Calculated properties

## MnNi6Sn (P4/mmm, no. 123)
MS1 results
total magnetic moment per atom: 0.84 μ_B/atom

## Ca3Fe2O5Br2 (I4/mmm, no. 139), -4.5% equibiaxial strain in (001)
r²SCAN+D3(BJ) results
total magnetic moment per atom: 0.71 μ_B/atom

## Mn2CrTiS6 (R3, no. 146)
HSE06 results
remark: not the ground state
total magnetic moment per atom: 1.20 μ_B/atom

## Co5Pd4 (I4/mmm, no. 139)
PBEsol results
total magnetic moment per atom: 1.14 μ_B/atom

## Mg3MnN2O (P4/mmm, no. 123)
r2SCAN results
total magnetic moment per atom: 0.45 μ_B/atom

## MoRuCo4 (F-43m, no. 216)
LDA (VWN) results
total magnetic moment per atom: 0.49 μ_B/atom

## Ru2FeNiAl4 (P4mm)
BLYP+SOC results
total magnetic moment per atom: 0.11 μ_B/atom

## VTaSe4 (P2/c, no. 13)
r2SCAN results
total magnetic moment per atom: 0.33 μ_B/atom